| formula | space group | case | functional | remark | result | measured |
|---|---|---|---|---|---|---|
| cubic Ti8Mn4BeOs3 | Pm-3m | - | PBE | - | magnetic moment 0.08 μB per atom | - |
| triclinic Ti2NbSnS8 | P-1 | - | LDA | doubtful: it includes the strain energy of another functional's geometry | energy of mixing ΔE_mix (reference states: TiSnS4 and TiNbS4, both in space group C2/m) 33.43 meV per atom | - |
| trigonal Cd2SnSSe2 | P3m1 | gallium-for-cadmium substitution (next to 6 Se), 25% Ga doping | SCAN | - | electronic DOS in a window of about ±0.4 eV centered on the Fermi energy 0.189 states/eV per atom | - |
| orthorhombic LiLaCdP2 | Pmmm | - | r2SCAN | - | electronic DOS in a window of about ±0.4 eV centered on the Fermi energy 0.266 states/eV per atom | - |
| tetragonal TiMo4(110) | I4/m | slab thickness = 5.0 Å | LDA | - | work function φ 3.73 eV | - |
| tetragonal RbNaClI(110) | P4mm | slab thickness = 12.9 Å | PET-OMat-S (machine-learned potential) | - | surface energy σ 0.09 J m-2 | - |
| cubic Ti2C(001) | Fd-3m | slab thickness = 6.4 Å | PET-OMat-S (machine-learned potential) | - | surface energy σ 1.80 J m-2 | - |
| monoclinic ZrO2(010) | P2_1/c | slab thickness = 13.1 Å | HSE06@PBE | - | computed bandgap 3.50 eV | bulk ZrO2 (monoclinic, P21/c): band gap 5.83 eV (direct) |
| trigonal Sn2GeSi | P3m1 | phosphorus-for-silicon substitution (next to 4 Sn), 1 out of 8 | LDA | - | electronic DOS in a window of about ±0.4 eV centered on the Fermi energy 0.184 states/eV per atom | - |
| monoclinic Si2GeS6 | C2 | - | PBE | doubtful | directional harmonic mean hole mass ⟨1/mh*⟩⁻¹ 2.913 m0 | - |
| GaAl4P5 | I-4m2 | (100) surface, 3.9 Å film | r2SCAN | - | computed bandgap 2.53 eV | - |
| rhombohedral Bi(11-20) | R-3m | slab thickness = 4.6 Å | PBE | - | electronic DOS in a window of about ±0.2 eV centered on the Fermi energy 0.343 states/eV per atom | - |
| CdI2-type FeBr2 | P-3m1 | atomically thin sheet, N = 2 layers | PBE | - | computed bandgap 0.00 eV | - |
| tetragonal Ta4SeS | P4mm | atomically thin sheet, 1 ML | PBE+D3(BJ) | - | cleavage energy Ecl 1.12 J m-2 | - |
| HfSSe | - | bismuth-for-hafnium substitution in a sheet, 25% Bi doping | r2SCAN | - | computed maximum gap around the Fermi energy 1.480 eV; computed electronic gap between occupied and empty levels 0.000 eV | - |
| hexagonal NbSeTe | P-6m2 | neutral oxygen interstitial, 24-atom supercell | PBE | doubtful | electronic DOS in a window of about ±0.4 eV centered on the Fermi energy 0.746 states/eV per atom | - |